Calculated properties

* H_i in a melt-quenched a-InGaZnO₄ model, dT/dt = -3 K/ps during the quench, mean over sites: DD-PBE0 (remark: a learned potential made the glass; not checked against measurements; only 11 of 32 sites gave a value; in r2SCAN it would probably ionise first at some sites; a larger cell would probably lower r2SCAN's barrier at most sites) lowest Eb, metal-bound H → OH, single hop, charge -1 1.20 eV